Relaxed structures from a DFT study of Pb on Si's site at the perfect 60° dislocation in Si (Fd-3m)

They can include metastable forms and reference structures, such as a clean host or a free molecule. Learned potentials proposed many of the starting structures, and made any amorphous part.

The defect in the dipole's cell (PbSi575, charge +2), relaxed in r2SCAN:
576
Lattice="18.2425 -18.9558 -1.0481 21.6862 18.9558 0.6063 0 0 15.3992" pbc="T T T"
Si 23.787 -0.413 -0.16
Si 25.926 0.422 -0.165
Si 17.62 -2.759 -0.067
Si 19.826 -16.2 0.006
Si 22.11 -15.403 0.019
Si 20.042 -6.726 0.047
Si 22.253 -5.933 0.047
Si 15.468 -3.596 0
Si 22.09 -3.567 -0.034
Si 24.299 -2.751 -0.012
Si 15.484 -15.433 0.06
Si 15.64 -13.081 0.132
Si 22.275 -13.035 0.069
Si 17.844 -12.252 0.085
Si 24.548 -12.272 0.109
Si 17.889 -9.892 0.104
Si 24.591 -9.879 0.106
Si 20.099 -9.09 0.078
Si 13.496 -6.833 0.141
Si 26.834 -6.656 0.122
Si 15.639 -5.949 0.08
Si 29.074 -3.303 0.138
Si 11.297 -3.173 0.137
Si 13.539 -9.151 0.17
Si 26.848 -9.079 0.167
Si 29.087 -5.758 0.184
Si 11.339 -9.884 0.341
Si 10.892 -0.925 0.325
Si 31.536 -2.635 0.351
Si 9.128 -6.138 0.477
Si 38.807 -0.425 0.511
Si 32.285 -0.345 0.506
Si 34.546 0.392 0.539
Si 6.913 -6.785 0.604
Si 9.144 -3.854 0.59
Si 34.952 2.736 0.723
Si 4.997 -2.743 0.755
Si 30.805 3.822 0.891
Si 33.025 6.766 0.874
Si 5.44 -0.408 0.965
Si 7.712 0.316 1.034
Si 1.153 0.412 0.97
Si 30.811 6.11 0.999
Si 8.402 2.624 1.131
Si 28.597 9.865 1.136
Si 29.068 0.866 1.326
Si 28.655 3.119 1.326
Si 10.841 3.295 1.339
Si 10.84 5.747 1.294
Si 26.439 6.815 1.331
Si 13.085 9.063 1.313
Si 26.397 9.133 1.305
Si 24.303 13.069 1.346
Si 17.673 5.913 1.433
Si 24.297 5.927 1.395
Si 13.092 6.638 1.359
Si 19.887 6.707 1.432
Si 19.835 9.072 1.4
Si 15.342 9.862 1.374
Si 22.047 9.876 1.375
Si 22.097 12.237 1.395
Si 15.389 12.257 1.372
Si 17.664 13.02 1.411
Si 24.464 15.421 1.42
Si 15.618 2.728 1.494
Si 22.309 2.744 1.543
Si 17.829 3.547 1.516
Si 24.468 3.572 1.471
Si 17.836 15.389 1.462
Si 20.122 16.188 1.473
Si 13.97 -0.451 1.671
Si 20.515 -0.416 1.732
Si 16.11 0.391 1.661
Si 22.688 0.398 1.749
Si 27.166 -0.314 1.789
Si 18.76 -15.4 1.942
Si 18.744 -3.569 1.876
Si 25.53 -3.508 1.945
Si 14.371 -2.801 1.917
Si 20.93 -2.764 1.868
Si 16.526 -16.237 1.967
Si 18.932 -13.039 2.001
Si 21.17 -12.24 1.994
Si 21.219 -9.871 2.004
Si 16.795 -9.098 2.032
Si 23.456 -9.084 2.021
Si 16.733 -6.744 2.007
Si 23.414 -6.705 1.984
Si 18.918 -5.93 1.963
Si 25.648 -5.891 2.023
Si 12.358 -3.906 2.044
Si 27.771 -2.622 2.009
Si 14.578 -12.262 2.063
Si 14.611 -9.925 2.093
Si 27.973 -9.921 2.11
Si 30.225 -6.618 2.134
Si 12.434 -6.187 2.117
Si 32.517 -5.881 2.245
Si 10.235 -9.162 2.301
Si 32.641 -3.496 2.284
Si 34.993 -2.763 2.348
Si 31.207 0.699 2.322
Si 10.228 -6.863 2.364
Si 5.865 -5.963 2.549
Si 8.128 -2.946 2.546
Si 35.537 -0.436 2.455
Si 37.795 0.379 2.46
Si 5.944 -3.637 2.651
Si 33.966 3.617 2.667
Si 10.846 -0.893 2.769
Si 31.765 2.935 2.768
Si 34.059 5.945 2.774
Si 2.198 -0.395 2.897
Si 4.483 0.407 2.933
Si 8.57 -0.664 2.955
Si 4.957 2.744 2.993
Si 29.716 6.822 2.969
Si 29.697 9.125 3.034
Si 7.302 3.468 3.058
Si 7.421 5.858 3.091
Si 27.546 6.047 3.241
Si 9.709 6.601 3.196
Si 11.961 9.904 3.22
Si 25.308 9.934 3.222
Si 12.146 2.629 3.319
Si 27.653 3.724 3.345
Si 14.283 5.88 3.304
Si 16.518 6.692 3.344
Si 23.191 6.722 3.317
Si 16.479 9.073 3.308
Si 23.136 9.079 3.293
Si 18.718 9.859 3.324
Si 18.773 12.228 3.334
Si 25.345 12.261 3.258
Si 21.013 13.028 3.328
Si 25.563 2.789 3.418
Si 14.393 3.497 3.382
Si 21.176 3.555 3.447
Si 21.004 5.915 3.363
Si 21.195 15.39 3.389
Si 23.438 16.223 3.369
Si 12.687 0.311 3.499
Si 18.988 2.748 3.462
Si 17.208 -0.422 3.63
Si 19.372 0.399 3.627
Si 23.9 -0.396 3.693
Si 26.065 0.475 3.698
Si 15.477 -3.6 3.845
Si 22.099 -3.557 3.814
Si 11.218 -2.992 3.849
Si 17.627 -2.765 3.79
Si 24.315 -2.743 3.839
Si 19.827 -16.197 3.858
Si 15.471 -15.434 3.898
Si 22.107 -15.395 3.868
Si 22.275 -13.028 3.918
Si 17.842 -12.253 3.932
Si 20.101 -9.087 3.926
Si 20.046 -6.721 3.893
Si 15.637 -5.955 3.936
Si 22.259 -5.925 3.895
Si 15.632 -13.078 3.971
Si 24.547 -12.266 3.957
Si 17.888 -9.891 3.951
Si 24.593 -9.873 3.955
Si 13.542 -9.183 4.048
Si 26.849 -9.075 4.015
Si 13.508 -6.873 4.045
Si 26.837 -6.651 3.97
Si 29.089 -5.764 4.033
Si 29.079 -3.316 3.985
Si 11.335 -9.906 4.196
Si 31.511 -2.645 4.195
Si 32.098 -0.317 4.241
Si 9.136 -6.093 4.314
Si 34.431 0.404 4.336
Si 6.923 -6.758 4.444
Si 9.136 -3.796 4.415
Si 38.825 -0.433 4.372
Si 5.022 -2.744 4.621
Si 34.931 2.732 4.561
Si 33.013 6.742 4.732
Si 1.147 0.416 4.818
Si 30.802 3.783 4.764
Si 5.544 -0.42 4.854
Si 30.798 6.08 4.862
Si 7.884 0.295 4.971
Si 8.436 2.63 4.991
Si 28.599 9.89 4.979
Si 10.847 5.751 5.149
Si 26.423 6.859 5.126
Si 26.392 9.17 5.127
Si 10.857 3.302 5.198
Si 24.294 5.94 5.24
Si 13.097 6.639 5.21
Si 13.087 9.064 5.165
Si 15.343 9.861 5.225
Si 22.047 9.875 5.224
Si 22.099 12.238 5.245
Si 15.392 12.253 5.225
Si 24.307 13.068 5.204
Si 15.605 2.728 5.341
Si 28.717 2.97 5.305
Si 24.451 3.585 5.326
Si 17.669 5.91 5.284
Si 19.883 6.706 5.283
Si 19.834 9.072 5.251
Si 17.667 13.014 5.262
Si 17.841 15.38 5.314
Si 24.48 15.422 5.281
Si 20.124 16.183 5.323
Si 22.299 2.751 5.386
Si 17.822 3.542 5.364
Si 13.833 -0.498 5.493
Si 15.999 0.379 5.496
Si 20.535 -0.415 5.56
Si 22.699 0.406 5.557
Si 18.751 -3.571 5.728
Si 20.936 -2.762 5.716
Si 27.241 -0.324 5.68
Si 16.513 -16.234 5.81
Si 18.754 -15.403 5.791
Si 18.928 -13.041 5.85
Si 21.168 -12.241 5.845
Si 23.414 -6.705 5.834
Si 18.927 -5.93 5.813
Si 12.284 -3.738 5.806
Si 25.535 -3.51 5.796
Si 14.371 -2.806 5.755
Si 14.593 -12.276 5.918
Si 21.217 -9.872 5.853
Si 16.8 -9.096 5.882
Si 23.456 -9.085 5.871
Si 16.742 -6.741 5.857
Si 12.384 -6.061 5.932
Si 25.649 -5.892 5.874
Si 27.784 -2.642 5.86
Si 14.628 -9.949 5.952
Si 27.975 -9.915 5.96
Si 30.228 -6.614 5.985
Si 10.238 -9.143 6.141
Si 32.518 -5.873 6.092
Si 32.643 -3.484 6.129
Si 10.219 -6.842 6.204
Si 34.991 -2.758 6.19
Si 31.375 0.651 6.238
Si 35.48 -0.423 6.256
Si 37.765 0.382 6.288
Si 5.883 -5.957 6.404
Si 8.19 -2.945 6.42
Si 29.092 0.875 6.406
Si 5.988 -3.628 6.515
Si 33.999 3.623 6.526
Si 31.812 2.935 6.632
Si 34.072 5.949 6.628
Si 2.187 -0.395 6.727
Si 4.45 0.418 6.742
Si 4.958 2.75 6.834
Si 29.706 6.85 6.81
Si 8.771 -0.721 6.913
Si 7.303 3.483 6.897
Si 7.421 5.869 6.936
Si 29.698 9.148 6.875
Si 9.71 6.608 7.045
Si 27.576 3.888 7.108
Si 27.5 6.172 7.051
Si 23.139 9.084 7.144
Si 11.963 9.908 7.07
Si 25.32 9.921 7.077
Si 25.36 12.255 7.112
Si 12.15 2.598 7.179
Si 14.39 3.488 7.237
Si 14.28 5.873 7.157
Si 21.008 5.916 7.213
Si 16.515 6.688 7.196
Si 23.195 6.729 7.167
Si 16.478 9.068 7.159
Si 18.717 9.854 7.175
Si 18.771 12.223 7.186
Si 21.011 13.023 7.178
Si 21.191 15.384 7.238
Si 23.427 16.224 7.213
Si 18.987 2.748 7.31
Si 25.559 2.79 7.254
Si 21.174 3.555 7.297
Si 17.203 -0.417 7.441
Si 12.75 0.286 7.423
Si 19.378 0.399 7.449
Si 23.813 -0.405 7.517
Si 25.955 0.44 7.505
Si 17.618 -2.759 7.631
Si 19.831 -16.2 7.705
Si 22.113 -15.401 7.718
Si 20.045 -6.722 7.745
Si 22.258 -5.927 7.745
Si 15.466 -3.596 7.699
Si 22.097 -3.561 7.662
Si 24.308 -2.741 7.684
Si 15.483 -15.433 7.757
Si 15.638 -13.082 7.83
Si 22.277 -13.033 7.768
Si 17.844 -12.251 7.783
Si 24.55 -12.269 7.808
Si 17.89 -9.891 7.802
Si 24.595 -9.875 7.805
Si 20.101 -9.087 7.777
Si 13.496 -6.832 7.84
Si 26.841 -6.648 7.821
Si 15.638 -5.948 7.779
Si 29.094 -3.306 7.84
Si 11.297 -3.171 7.837
Si 13.539 -9.15 7.868
Si 26.85 -9.074 7.865
Si 29.095 -5.759 7.885
Si 11.339 -9.88 8.039
Si 10.891 -0.924 8.027
Si 31.54 -2.633 8.053
Si 9.128 -6.136 8.176
Si 38.822 -0.429 8.204
Si 32.235 -0.324 8.16
Si 34.513 0.396 8.217
Si 6.913 -6.782 8.303
Si 9.144 -3.853 8.29
Si 34.95 2.732 8.423
Si 4.998 -2.744 8.455
Si 30.796 3.844 8.585
Si 33.024 6.771 8.573
Si 5.442 -0.409 8.666
Si 7.713 0.315 8.735
Si 1.163 0.411 8.666
Si 30.808 6.128 8.698
Si 8.402 2.624 8.831
Si 28.596 9.869 8.836
Si 29.046 0.911 8.862
Si 28.639 3.163 9.013
Si 10.842 3.294 9.04
Si 10.841 5.746 8.994
Si 26.427 6.838 9.015
Si 13.086 9.062 9.014
Si 26.391 9.15 8.997
Si 24.303 13.067 9.048
Si 17.673 5.914 9.133
Si 24.29 5.936 9.093
Si 13.093 6.637 9.059
Si 19.886 6.708 9.132
Si 19.835 9.072 9.101
Si 15.343 9.861 9.074
Si 22.047 9.876 9.075
Si 22.097 12.237 9.095
Si 15.391 12.255 9.073
Si 17.666 13.017 9.111
Si 24.466 15.419 9.121
Si 15.618 2.729 9.194
Si 22.298 2.747 9.238
Si 17.828 3.548 9.215
Si 24.451 3.581 9.169
Si 17.839 15.385 9.161
Si 20.126 16.185 9.172
Si 13.97 -0.451 9.371
Si 20.511 -0.416 9.417
Si 27.179 -0.301 9.448
Si 16.109 0.392 9.361
Si 22.682 0.401 9.419
Si 18.763 -15.399 9.638
Si 18.743 -3.569 9.573
Si 25.536 -3.502 9.641
Si 14.371 -2.8 9.617
Si 20.929 -2.763 9.562
Si 16.53 -16.237 9.661
Si 18.933 -13.038 9.698
Si 21.171 -12.238 9.692
Si 21.22 -9.87 9.702
Si 16.795 -9.098 9.73
Si 23.457 -9.082 9.719
Si 16.733 -6.743 9.705
Si 23.416 -6.702 9.682
Si 18.918 -5.93 9.661
Si 25.651 -5.886 9.721
Si 12.359 -3.904 9.743
Si 27.778 -2.612 9.697
Si 14.578 -12.261 9.76
Si 14.611 -9.924 9.791
Si 27.973 -9.921 9.809
Si 30.227 -6.62 9.835
Si 12.435 -6.185 9.816
Si 32.518 -5.881 9.945
Si 10.236 -9.158 10
Si 32.642 -3.495 9.984
Si 34.995 -2.763 10.044
Si 31.176 0.714 9.981
Si 10.228 -6.859 10.063
Si 35.545 -0.437 10.117
Si 37.8 0.378 10.141
Si 8.128 -2.946 10.247
Si 5.866 -5.964 10.25
Si 5.944 -3.638 10.353
Si 33.96 3.618 10.361
Si 10.846 -0.893 10.472
Si 31.756 2.942 10.454
Si 34.058 5.947 10.471
Si 2.199 -0.397 10.597
Si 4.484 0.406 10.633
Si 8.57 -0.664 10.656
Si 4.958 2.744 10.692
Si 29.717 6.83 10.672
Si 29.698 9.131 10.734
Si 7.302 3.467 10.757
Si 7.422 5.858 10.79
Si 27.534 6.084 10.919
Si 9.709 6.601 10.895
Si 11.961 9.903 10.92
Si 25.309 9.931 10.926
Si 12.147 2.629 11.02
Si 27.621 3.773 11.009
Si 14.284 5.879 11.005
Si 16.519 6.691 11.046
Si 23.19 6.725 11.019
Si 16.48 9.072 11.009
Si 23.135 9.08 10.995
Si 18.72 9.858 11.025
Si 18.773 12.227 11.035
Si 25.346 12.258 10.961
Si 21.014 13.027 11.029
Si 25.548 2.802 11.112
Si 14.394 3.497 11.083
Si 21.175 3.555 11.148
Si 21.004 5.915 11.064
Si 21.196 15.389 11.09
Si 23.439 16.221 11.071
Si 12.688 0.311 11.2
Si 18.988 2.748 11.162
Si 17.213 -0.42 11.328
Si 19.379 0.4 11.322
Si 26.023 0.477 11.335
Si 23.869 -0.402 11.36
Si 15.48 -3.597 11.544
Si 22.092 -3.561 11.509
Si 17.63 -2.763 11.488
Si 24.307 -2.749 11.532
Si 19.825 -16.197 11.557
Si 15.475 -15.43 11.591
Si 22.106 -15.396 11.567
Si 22.273 -13.03 11.617
Si 17.844 -12.252 11.629
Si 17.889 -9.891 11.649
Si 20.1 -9.088 11.625
Si 20.043 -6.722 11.591
Si 15.64 -5.952 11.634
Si 22.256 -5.929 11.592
Si 11.219 -2.992 11.55
Si 15.636 -13.075 11.667
Si 24.546 -12.267 11.655
Si 24.591 -9.876 11.653
Si 13.548 -9.177 11.747
Si 26.847 -9.078 11.713
Si 13.512 -6.868 11.744
Si 26.833 -6.656 11.669
Si 29.086 -5.764 11.73
Si 29.07 -3.313 11.679
Si 11.341 -9.896 11.894
Si 31.512 -2.639 11.895
Si 32.142 -0.319 11.884
Si 9.137 -6.093 12.014
Si 34.463 0.404 12
Si 6.923 -6.759 12.146
Si 9.137 -3.796 12.115
Si 38.817 -0.431 12.065
Si 5.021 -2.745 12.322
Si 34.938 2.737 12.25
Si 33.024 6.756 12.429
Si 1.141 0.417 12.515
Si 30.808 3.796 12.452
Si 5.542 -0.42 12.556
Si 30.813 6.089 12.56
Si 7.882 0.294 12.672
Si 8.435 2.63 12.691
Si 28.601 9.888 12.682
Si 10.847 5.751 12.848
Si 26.429 6.85 12.837
Si 26.395 9.162 12.832
Si 28.695 3.055 12.925
Si 10.857 3.302 12.898
Si 24.296 5.939 12.942
Si 13.097 6.639 12.91
Si 13.087 9.064 12.865
Si 15.343 9.861 12.926
Si 22.048 9.875 12.927
Si 22.099 12.238 12.947
Si 15.391 12.253 12.925
Si 24.309 13.065 12.908
Si 15.607 2.728 13.042
Si 24.45 3.583 13.031
Si 17.67 5.909 12.985
Si 19.885 6.704 12.985
Si 19.835 9.071 12.952
Si 17.666 13.015 12.962
Si 17.84 15.382 13.013
Si 24.48 15.42 12.983
Si 20.122 16.184 13.022
Si 22.298 2.749 13.087
Si 17.825 3.54 13.066
Si 13.838 -0.498 13.193
Si 16.005 0.379 13.196
Si 26.976 -0.465 13.328
Si 20.54 -0.414 13.259
Si 22.706 0.405 13.255
Si 18.752 -3.569 13.428
Si 20.937 -2.762 13.416
Si 16.509 -16.234 13.508
Si 18.75 -15.406 13.489
Si 18.924 -13.045 13.549
Si 21.163 -12.249 13.544
Si 23.394 -6.728 13.533
Si 18.929 -5.928 13.513
Si 12.286 -3.738 13.506
Si 25.493 -3.562 13.495
Si 14.373 -2.806 13.455
Si 27.727 -2.706 13.546
Si 14.608 -12.263 13.616
Si 21.209 -9.882 13.553
Si 16.806 -9.091 13.582
Si 23.445 -9.102 13.57
Si 16.745 -6.737 13.557
Si 12.386 -6.062 13.632
Si 25.625 -5.931 13.575
Si 14.635 -9.94 13.651
Si 27.973 -9.916 13.659
Si 30.225 -6.611 13.684
Si 10.239 -9.146 13.841
Si 32.515 -5.871 13.791
Si 32.642 -3.48 13.827
Si 10.219 -6.844 13.904
Si 34.989 -2.756 13.888
Si 31.681 0.676 13.935
Si 35.476 -0.42 13.951
Si 37.76 0.383 13.984
Pb 29.157 0.657 13.999
Si 5.883 -5.958 14.105
Si 8.189 -2.946 14.121
Si 5.987 -3.629 14.215
Si 34.03 3.651 14.22
Si 31.847 2.975 14.319
Si 34.09 5.97 14.326
Si 2.178 -0.393 14.427
Si 4.444 0.419 14.442
Si 4.955 2.75 14.533
Si 29.709 6.839 14.512
Si 8.771 -0.721 14.613
Si 7.301 3.483 14.597
Si 7.42 5.869 14.636
Si 29.7 9.139 14.577
Si 9.708 6.608 14.744
Si 27.597 3.858 14.809
Si 27.506 6.147 14.764
Si 23.141 9.081 14.846
Si 11.961 9.909 14.769
Si 25.325 9.911 14.784
Si 25.363 12.248 14.815
Si 12.15 2.598 14.878
Si 14.391 3.487 14.936
Si 14.28 5.872 14.857
Si 21.012 5.913 14.915
Si 16.515 6.687 14.896
Si 23.199 6.726 14.871
Si 16.478 9.068 14.859
Si 18.716 9.856 14.875
Si 18.77 12.224 14.886
Si 21.009 13.025 14.878
Si 21.188 15.386 14.938
Si 23.424 16.225 14.913
Si 18.991 2.747 15.013
Si 25.569 2.778 14.95
Si 21.18 3.551 15.002
Si 17.211 -0.417 15.143
Si 12.751 0.285 15.122
Si 19.389 0.398 15.154
